We ran MACE-MPA-0 (machine-learned potential) on tetragonal Ni8Al [I4/mmm, tetragonal] and found that its polycrystalline shear modulus in the Voigt-Reuss-Hill approximation is 82.23 GPa, its Young's modulus E in the Hill approximation is 215.7 GPa, its C11 is 333.7 GPa, its C12 is 77.30 GPa, its C13 is 160.8 GPa and its C33 is 250.3 GPa.
We ran PET-OMat-S (machine-learned potential) on hexagonal SrAuCu4 [P-6m2, hexagonal] and found that its polycrystalline shear modulus in the Voigt-Reuss-Hill approximation is 30.77 GPa, its Young's modulus E in the Hill approximation is 82.21 GPa, its C11 is 110.7 GPa, its C12 is 56.36 GPa, its C13 is 70.79 GPa and its C33 is 148.3 GPa.
We ran DFT (PBEsol) on tetragonal Ba4AsTe2Br [I4/mmm, tetragonal] (constrained to the Ba4SbTe2Br lattice) and found that its polycrystalline shear modulus in the Voigt-Reuss-Hill approximation is 15.80 GPa, its Young's modulus E in the Hill approximation is 39.32 GPa, its C11 is 62.72 GPa, its C12 is 7.89 GPa and its C13 is 9.30 GPa.
We ran EAM (force field) on tetragonal Co3Ni5 [P4/mmm, tetragonal] and found that its polycrystalline shear modulus in the Voigt-Reuss-Hill approximation is 76.97 GPa, its Young's modulus E in the Hill approximation is 202.1 GPa, its C11 is 310.8 GPa, its C12 is 78.61 GPa, its C13 is 151.9 GPa and its C33 is 233.6 GPa.
When tetragonal Sr2InBi5 [I4/mmm, tetragonal] is calculated with PET-OMat-S (machine-learned potential), the polycrystalline shear modulus in the Voigt-Reuss-Hill approximation is 10.75 GPa, the Young's modulus E in the Hill approximation is 29.53 GPa, the C11 is 51.27 GPa, the C12 is 34.58 GPa, the C13 is 32.71 GPa and the C33 is 48.51 GPa.
When monoclinic Sr3Cd2P4 [C2/m, monoclinic] is calculated with PET-MAD-S 1.6 (machine-learned potential), the polycrystalline shear modulus in the Voigt-Reuss-Hill approximation is 31.16 GPa, the Young's modulus E in the Hill approximation is 77.68 GPa, the νH is 0.247, the longitudinal wave speed cL in a polycrystal is 4.515 km s⁻¹, the polycrystalline transverse sound velocity is 2.619 km s⁻¹ and the Debye temperature from elastic wave velocities is 296.6 K.
We ran DFT (PBEsol) on orthorhombic Cs2Ca2H2Cl3F [Cmme, orthorhombic] and found that its polycrystalline shear modulus in the Voigt-Reuss-Hill approximation is 17.49 GPa, its Young's modulus E in the Hill approximation is 43.44 GPa, its highest phonon frequency at q = 0 for the cell used in the calculation is 1084 cm⁻¹, its relative energy vs. Fmmm ordering is -0.668 meV atom⁻¹, its νH is 0.241 and its longitudinal wave speed cL in a polycrystal is 4.029 km s⁻¹.
When hexagonal CsAcS2 [P63/mmc, hexagonal] is calculated with r2SCAN meta-GGA, the polycrystalline shear modulus in the Voigt-Reuss-Hill approximation is 19.26 GPa, the Young's modulus E in the Hill approximation is 49.03 GPa, the C11 is 67.40 GPa, the C12 is 25.34 GPa and the C13 is 20.66 GPa.
When monoclinic Zn2Ge2As3P [C2, monoclinic] is calculated with MACE-MPA-0 (machine-learned potential), the polycrystalline shear modulus in the Voigt-Reuss-Hill approximation is 29.51 GPa, the Young's modulus E in the Hill approximation is 77.20 GPa, the νH is 0.308, the longitudinal wave speed cL in a polycrystal is 4.673 km s⁻¹, the polycrystalline transverse sound velocity is 2.460 km s⁻¹ and the Debye temperature from elastic wave velocities is 289.5 K.
When monoclinic LaRuSnSi [P21/m, monoclinic] (constrained to the LaRuGeSi lattice) is calculated with MACE-MPA-0 (machine-learned potential), the polycrystalline shear modulus in the Voigt-Reuss-Hill approximation is 54.16 GPa, the Young's modulus E in the Hill approximation is 146.0 GPa, the νH is 0.348, the longitudinal wave speed cL in a polycrystal is 5.348 km s⁻¹, the polycrystalline transverse sound velocity is 2.582 km s⁻¹ and the Debye temperature from elastic wave velocities is 319.6 K.
When trigonal ordered Cs0.5K2.5P [P3m1, trigonal] is calculated with PET-OMAD-S (machine-learned potential), the polycrystalline shear modulus in the Voigt-Reuss-Hill approximation is 6.61 GPa, the Young's modulus E in the Hill approximation is 17.16 GPa, the C11 is 23.42 GPa, the C12 is 12.21 GPa, the C13 is 6.56 GPa and the C33 is 29.56 GPa.
We ran PET-MAD-S 1.6 (machine-learned potential) on cubic RbVN2 [Fd-3m, cubic] and found that its polycrystalline shear modulus in the Voigt-Reuss-Hill approximation is 41.14 GPa, its Young's modulus E in the Hill approximation is 110.2 GPa, its C11 is 144.7 GPa, its C12 is 99.48 GPa, its C44 is 61.42 GPa and its νH is 0.340.
When cubic WMn4Al [F-43m, cubic] is calculated with HSE03 (remark: doubtful), the polycrystalline shear modulus in the Voigt-Reuss-Hill approximation is 61.26 GPa, the Young's modulus E in the Hill approximation is 150.4 GPa, the C11 is 165.9 GPa, the C12 is 54.84 GPa, the C44 is 65.42 GPa and the maximum spin magnetic moment on a single atom is 3.966 μ_B.
When K2O [Pnma] is calculated with DFT (PBEsol), the polycrystalline shear modulus in the Voigt-Reuss-Hill approximation is 12.79 GPa, the Young's modulus E in the Hill approximation is 32.98 GPa, the νH is 0.289, the longitudinal wave speed cL in a polycrystal is 4.045 km s⁻¹ and the polycrystalline transverse sound velocity is 2.203 km s⁻¹.
We ran SevenNet-l3i5+D3(BJ) (machine-learned potential) on triclinic C5H8BrIN2OSe [P-1, triclinic] and found that its polycrystalline shear modulus in the Voigt-Reuss-Hill approximation is 5.01 GPa, its Young's modulus E in the Hill approximation is 13.37 GPa and its νH is 0.335.
When EuMg2Ag4 [I4/mmm] is calculated with SevenNet-0 (machine-learned potential), the polycrystalline shear modulus in the Voigt-Reuss-Hill approximation is 16.87 GPa, the Young's modulus E in the Hill approximation is 45.96 GPa, the C11 is 84.08 GPa, the C12 is 53.30 GPa, the C13 is 30.79 GPa and the C33 is 101.0 GPa.